Q: What does Quantum ESPRESSO (PBE, charged gate) give for CN|Si6|F at +1% strain with 18×10¹² electrons per cm²?
A: The Stark shift of the gap is -162 meV and the capacitance-equivalent thickness is 1.79 nm.

Task: estimate the r2SCAN result for F|Si3|CH3 at −1% strain with 17×10¹² holes per cm².
Answer: Stark shift of the gap 19 meV

Q: What does r2SCAN give for Cl|Si2Ge2|H at +1% strain with 12.5×10¹² holes per cm²?
A: The Stark shift of the gap is -130 meV.

Task: estimate the DFT code (LDA, rigid bands) result for H|Ge4Si2|Br at −3% strain with 20×10¹² electrons per cm².
Answer: Stark shift of the gap 137 meV and capacitance-equivalent thickness 1.76 nm